Calculated properties

r²SCAN gives PaPd6Cu [P4/mmm, No. 123] a volume per atom of 15.8 Å³ per atom.
r²SCAN predicts that Cs3Rb2PuF9 [P-3m1, No. 164] has a volume per atom of 25.3 Å³ per atom.
r²SCAN gives HgBePO4 [Pna21] a volume per atom of 12.2 Å³ per atom.
r²SCAN+rVV10 predicts that La7PtBr12 [R-3] has a volume per atom of 34.9 Å³ per atom.
r²SCAN predicts that Y10Sn3As3 [P-62m, No. 189] has a volume per atom of 26.4 Å³ per atom.
r²SCAN+rVV10 gives C17H11BrN2 [P-1] a volume per atom of 10.1 Å³ per atom.
r²SCAN+U gives LiMnO(AsO4) [P-1, No. 2] a volume per atom of 10.3 Å³ per atom.
r²SCAN gives SrPtSi [P2_13, No. 198] a volume per atom of 23.0 Å³ per atom.